Calculated properties

MACE-MPA-0 (machine-learned potential) run on BaMoP2O8 (C2/m), +1% uniaxial strain along [001] finished: E_strained − E_unstrained = 0.380 meV per atom, tension-positive uniaxial stress = 0.826 GPa
MACE-MPA-0 (machine-learned potential) run on MnZnAl4Te8 (C2), under biaxial strain of +1% in the (001) plane, other dimensions fixed finished: E_strained − E_unstrained = 1.524 meV per atom, average in-plane stress (tensile positive) = 0.743 GPa